DFT results

Q: What does HSE06 with spin–orbit coupling give for the interface of GaAs with ZnxCd1−xS (x = 0.375), (110) orientation, at the in-plane lattice constant of GaAs (remark: this method failed a lab check: barrier for electrons)?
A: The electron barrier from the first layer into the second is -0.336 eV.

Task: estimate the r²SCAN with HSE06 band edges result for a Nb3Te/3C-SiC(110) stack (remark: this method failed its lab check).
Answer: electron barrier 0.43 eV and hole barrier 1.79 eV

Task: estimate the r²SCAN+rVV10 with HSE06 band edges result for a TiSi(001) contact on hexagonal MoS2(0001) (remark: this method failed a lab check: a barrier's change between two metals on one substrate).
Answer: electron barrier 0.41 eV and hole barrier 1.04 eV

Task: estimate the r²SCAN+rVV10 result for a film of Nb(110) on rock salt-type KBr(001).
Answer: spacing 2.30 Å